According to r2SCAN+rVV10, Be-substituted rocksalt MgO (1 Be_Mg per 16-f.u. cell) ((111) film coherently strained to TiN, space group Cm) (remark: not checked against measurements) has a mean bond distance around Mg of 2.100 Å, a shortest Mg–ligand distance of 2.026 Å, an effective coordination number (ECN) of magnesium of 5.9, a maximum atomic displacement of Mg relative to its ideal position of 0.10 Å, a mean bond distance around Be of 1.657 Å and a shortest Be–ligand distance of 1.652 Å. At the r2SCAN+rVV10 level, rocksalt-structured MgO (stress-free, space group Fm-3m) (remark: not checked against measurements) shows a mean bond distance around Mg of 2.093 Å and an effective coordination number (ECN) of magnesium of 6. At the r2SCAN+rVV10 level, a (001) superlattice of rock-salt MgO and BeO (1 and 1 cation planes in turn, stress-free, space group P21) (remark: not checked against measurements; the rock-salt cell is probably only metastable) shows a mean bond distance around Mg of 2.094 Å, a shortest Mg–ligand distance of 2.022 Å, an effective coordination number (ECN) of magnesium of 5.8, a maximum atomic displacement of Mg relative to its ideal position of 0.17 Å, a mean bond distance around Be of 1.559 Å and a shortest Be–ligand distance of 1.550 Å. At the r2SCAN+rVV10 level, rock-salt MgO with 1 Be for Mg in 16 formula units ((111) film at +1% biaxial strain, space group Cm) (remark: not checked against measurements) shows a mean bond distance around Mg of 2.098 Å, a shortest Mg–ligand distance of 2.026 Å, an effective coordination number (ECN) of magnesium of 5.9, a maximum atomic displacement of Mg relative to its ideal position of 0.09 Å, a mean bond distance around Be of 1.659 Å and a shortest Be–ligand distance of 1.655 Å. According to r2SCAN+rVV10, rutile-type TiO₂ with 1 substitutional Mg on the Ti sublattice and 1 vacancy on the O sublattice per 8-formula-unit cell (coherent epitaxial (110) film on SnO₂, most stable of the arrangements tested, P1 structure) (remark: not checked against measurements; for one orientation of the dopants) has a mean bond distance around Mg of 2.052 Å, a shortest Mg–ligand distance of 2.006 Å, an effective coordination number (ECN) of magnesium of 5, a maximum atomic displacement of Mg relative to its ideal position of 0.23 Å, a mean bond distance around Ti of 1.909 Å and a shortest Ti–ligand distance of 1.747 Å. According to r2SCAN+rVV10, the 180° wall between polar domains on the (112̄0) plane of wurtzite MgTe (armchair IDB, ε11 = ε22 = -3% (3 = polar axis)) has a mean Mg bond length inside a domain of 2.759 Å, a mean bond distance around Mg atoms at the domain wall of 2.753 Å and a d_mean(Mg) at the domain-wall-motion transition state of 2.744 Å. At the r2SCAN+rVV10 level, a (110) superlattice of rock-salt MgO and BeO (2 and 1 cation planes in turn, stress-free, space group P21/m) (remark: not checked against measurements) shows a mean bond distance around Mg of 2.082 Å, a shortest Mg–ligand distance of 2.034 Å, an effective coordination number (ECN) of magnesium of 5.8, a maximum atomic displacement of Mg relative to its ideal position of 0.11 Å, a mean bond distance around Be of 1.569 Å and a shortest Be–ligand distance of 1.557 Å.